First-principles data

We ran evGW@r2SCAN on MgZn3SeSTe2 in Cm and found that its calculated lowest direct bandgap is 2.887 eV. We ran r2SCAN on SrAu4Sb4 in I4/m (on the lattice of SrAu4Bi4) and found that its electronic density of states near the Fermi level (within about 0.2 eV) is 0.385 states/eV per atom. When Ge4SiC in P3m1 (biaxial ε∥ = -3%, (0001) plane) is calculated with PBEsol, the cell volume per atom is 17.7 Å³ per atom. When NbW3S3Se5 in P3m1 (biaxial ε∥ = +1%, (0001) plane) is calculated with r2SCAN-L, the electronic density of states near the Fermi level (within about 0.4 eV) is 0.251 states/eV per atom. We ran r2SCAN on B2 PdCu in Pm-3m and found that its mean nearest-neighbour (NN) spacing is 2.581 angstrom, its cell parameter a is 2.980 angstrom and its Cu-site bond length averaged over the 8 nearest neighbours is 2.581 angstrom. Experimentally, it has a = 2.994 Å (CsCl type). We ran PBEsol on La3NdTe4Cl4 in Fmm2 and found that its cell parameter a is 8.917 angstrom, its lattice parameter b is 8.930 angstrom, its unit-cell parameter c is 16.33 angstrom, its density ρ is 6.196 g/cm3 and its mean nearest-neighbour (NN) spacing is 3.058 angstrom. We ran r2SCAN+D3(BJ) on GeTe2 in P21/c and found that its Ge-site bond length averaged over the 4 nearest neighbours is 2.606 angstrom. We ran HSE06 on Cu2BiScSe4 in Fmm2 and found that its cell volume per atom is 26.3 Å³ per atom.